{"formula": "Sc3ZnAl2", "sg": "P4/mmm, tetragonal", "xc": "AM05", "formation energy [eV per atom]": -0.4}
{"formula": "Mg2Ti3Ag", "sg": "P4/mmm, tetragonal", "xc": "GGA-PBEsol", "remark": "doubtful: it relaxed to a cell whose proportions differ from the given one's by over 8%", "formation energy [eV per atom]": 0.2}